Calculated properties

- tetragonal Be2RaAs2 [I4/mmm]: r2SCAN meta-GGA r2SCAN gap without the coupling 0.62 eV
- tetragonal Zn2TeSe [P-4m2]: r2SCAN+rVV10 formation energy -0.66 eV/atom